Calculations on a Zr2Ir(101) slab (I4/mcm) (6.4 Å thin film) with r²SCAN yield a N(E) within ~0.2 eV of EF of 1.083 states/eV per atom.

Calculations on rutile-type WO2 with WC yield a N(E) within ~0.2 eV of EF of 0.299 states/eV per atom.

With PBEsol, we obtain for Ni2Cu5 (C2/m) a N(E) within ~0.2 eV of EF of 0.531 states/eV per atom.

Calculations on a MgYAg(10-10) slab (P-62m) (19.6 Å thin film) with optB88-vdW yield a N(E) within ~0.2 eV of EF of 0.979 states/eV per atom.

Calculations on a CrB-type SrSi(001) slab (16.2 Å thin film) with PBE+rVV10L yield a N(E) within ~0.2 eV of EF of 0.288 states/eV per atom.

Calculations on the (0001) surface of BaSn3 (P63/mmc) (5.4 Å film) with PBEsol (remark: doubtful) yield a N(E) within ~0.2 eV of EF of 0.513 states/eV per atom.

Calculations on a CaCo2As2(101) slab (I4/mmm) (11.2 Å thin film) with PBE yield a N(E) within ~0.2 eV of EF of 0.715 states/eV per atom, a spin polarisation near the Fermi level of 15.27 % and a largest local spin magnetic moment μ_spin of 0.366 μ_B.

Calculations on a CuAu2(001) slab (C2/c) (6.8 Å thin film) with PBEsol yield a N(E) within ~0.2 eV of EF of 0.267 states/eV per atom.

Calculations on a (111) film of Au (about 12 Å thick, with Cu for the outermost Au) with AM05 yield a N(E) within ~0.2 eV of EF of 0.308 states/eV per atom.

With PBEsol, we obtain for a MoPt2-type VPt2(010) slab (5.7 Å thin film) a N(E) within ~0.2 eV of EF of 1.409 states/eV per atom.

With PBEsol, we obtain for a Ta2MoCo9(0001) slab (R-3m) (6.1 Å thin film) a N(E) within ~0.2 eV of EF of 1.559 states/eV per atom.

With vdW-DF-C09, we obtain for a sheet of FeSe (P4/nmm) (1 layer) (remark: doubtful) a N(E) within ~0.2 eV of EF of 0.708 states/eV per atom.

Calculations on a PaSb2(100) slab (P4/nmm) (10.7 Å thin film) with PBEsol yield a N(E) within ~0.2 eV of EF of 1.019 states/eV per atom.

With PW91, we obtain for the (101) surface of CuO (P42/mmc) (7.7 Å film) a N(E) within ~0.2 eV of EF of 0.719 states/eV per atom.

Calculations on cubic LaH2 with RPBE yield a N(E) within ~0.2 eV of EF of 0.314 states/eV per atom and a ⟨vF⟩ of 5.129 10⁵ m/s.

With LDA (VWN), we obtain for MgPb (Pmma) (remark: doubtful) a N(E) within ~0.2 eV of EF of 0.397 states/eV per atom.